Simulation summary

AuCs (space group Pm-3m), -2.25% uniaxial strain along [111], other dimensions held | r²SCAN | m_h* (harmonic average over directions) 0.129 m0
Si5C3 (space group P-43m), +3% biaxial strain in the (001) plane | PET-OMat-S (machine-learned potential) | energy difference ΔE with respect to the unstrained lattice 21.21 meV/atom | ⟨σ_∥⟩ (tension positive) 8.464 GPa
Ga4P3Sb (space group Amm2), +1.5% uniaxial strain along [100], other dimensions held | RPBE | energy difference ΔE with respect to the unstrained lattice 1.932 meV/atom | uniaxial tensile stress (negative in compression) 1.699 GPa
La2Al3In (space group Pmm2) | GGA-PBE | enthalpy of formation -0.5 eV/atom
Fe2K2O3 (space group I2_13) | PBE+U | maximum spin magnetic moment on a single atom 3.650 Bohr magnetons
In3PSb2 (space group I-4m2) | GGA-PBE | V/N 33 Å³ per atom
AlIn6BN8 (space group P-42m) | LDA (remark: doubtful: the gap is so narrow that the bands may be inverted) | m_h* (harmonic average over directions) 1.124 m0
Zn3SSeTe (space group P3m1), -1.5% biaxial strain in the (11-20) plane | SevenNet-l3i5 (machine-learned potential) | V/N 24 Å³ per atom